DFT results

r²SCAN+rVV10 predicts that a hexagonal MoS2 (0001)/SnWO4 (010) stack has a work of separation of 0.21 J/m², a shortest distance across of 3.41 Å and an interface dipole of 0.11 eV.
r²SCAN+rVV10 predicts that a hexagonal CdS (0001)A/NiTiO3 (0001) stack has a work of separation of 0.90 J/m², a shortest distance across of 2.29 Å and an interface dipole of 0.31 eV.
r²SCAN+rVV10 predicts that a TiH2 (101)/Ir2Si (001) stack has a work of separation of 3.14 J/m², a shortest distance across of 1.72 Å and a contact potential of -0.96 eV.
r²SCAN+rVV10 gives a hexagonal C (0001)/PbSb2O6 (11-20) stack (remark: this method failed a lab check: work of separation) a work of separation of 0.28 J/m².
r²SCAN+rVV10 predicts that P63/mmc NiAs(10-10) on Fm-3m BaS(100) (remark: this method failed a lab check: work of separation) has a work of separation of 0.50 J/m².
r²SCAN+rVV10 gives a Ni3B (001)/HgCdO2 (100) stack (remark: this method failed a lab check: work of separation) a work of separation of 2.34 J/m².
r²SCAN+rVV10 predicts that a ZnSnP2 (100)/AlInN2 (100) [wurtzite (11-20)] stack has a work of separation of 1.33 J/m², a shortest distance across of 1.74 Å and an interface dipole of 1.23 eV.
r²SCAN+rVV10 gives TiSe2 in bilayer form (remark: this method failed a lab check: work of separation) a work of separation of 0.332 J/m².
r²SCAN+rVV10 gives Cmcm CaAg(010) on I4/mmm Pt2Si(101) a work of separation of 2.28 J/m², a shortest distance across of 2.65 Å and a contact potential of -2.32 eV.
r²SCAN+rVV10 gives a SnSe2 (0001)/WS2 (0001) stack a work of separation of 0.28 J/m², a shortest distance across of 3.48 Å and an interface dipole of -0.04 eV.
r²SCAN+rVV10 gives a TiAl3 (101)/β-W (110) stack a work of separation of 5.51 J/m², a shortest distance across of 2.53 Å and a contact potential of 0.34 eV.
r²SCAN+rVV10 gives RuAl(110) on KBr(001) (rock salt structure) (remark: this method failed a lab check: a work of adhesion's change between two substrates) a work of separation of 0.46 J/m², a work of adhesion (at most twice the metal's surface energy) of 0.46 J/m² and a contact angle of 146 degrees.
r²SCAN+rVV10 predicts that a rhombohedral MoS2 (0001)/NaInS2 (10-14) stack has a work of separation of 0.32 J/m², a shortest distance across of 3.37 Å and an interface dipole of 0.10 eV.
r²SCAN+rVV10 gives the bixbyite-type In2O3 (110)/Sn (100) interface (remark: this method failed a lab check: a work of adhesion's change between two substrates) a work of separation of 1.02 J/m², a work of adhesion (at most twice the metal's surface energy) of 1.02 J/m² and a contact angle of 44 degrees.
r²SCAN+rVV10 predicts that a cubic NbN (100)/Sb2S3 (100) stack (remark: this method failed a lab check: work of separation) has a work of separation of 1.01 J/m².
r²SCAN+rVV10 gives a Ca2ZnN2 (001)/BaHfN2 (001) stack a work of separation of 1.06 J/m², a shortest distance across of 2.39 Å and an interface dipole of 0.23 eV.
r²SCAN+rVV10 gives a V (100)/BaNb4O6 (001) stack a work of separation of 3.84 J/m², a shortest distance across of 1.95 Å and a contact potential of 0.73 eV.
r²SCAN+rVV10 predicts that a Cr2AlC (0001)/TmOI (001) stack (remark: this method failed a lab check: work of separation) has a work of separation of 0.72 J/m².
r²SCAN+rVV10 predicts that the CeO2 (111)/NiAl (110) interface (remark: this method failed its lab check) has a work of separation of 1.37 J/m², a work of adhesion (at most twice the metal's surface energy) of 1.37 J/m² and a contact angle of 108 degrees.
r²SCAN+rVV10 gives a hexagonal CdS (0001)A/Ge2As2Te5 (0001) stack a work of separation of 0.40 J/m², a shortest distance across of 3.16 Å and an interface dipole of 0.50 eV.
r²SCAN+rVV10 gives a CdTe (100)/AgI (100) stack, fit 2 a work of separation of 0.99 J/m², a shortest distance across of 2.72 Å and an interface dipole of -0.37 eV.
r²SCAN+rVV10 gives Fm-3m Cu(100) on I41/a CaZnF4(001) (remark: this method failed a lab check: work of separation) a work of separation of 0.58 J/m².
r²SCAN+rVV10 gives a BaHI (001)/MgO (100) stack a work of separation of 0.24 J/m², a shortest distance across of 3.46 Å and an interface dipole of 0.06 eV.
r²SCAN+rVV10 predicts that a Ba2BiSbO6 (0001)/HfS2 (0001) stack has a work of separation of 0.31 J/m², a shortest distance across of 3.23 Å and an interface dipole of -1.12 eV.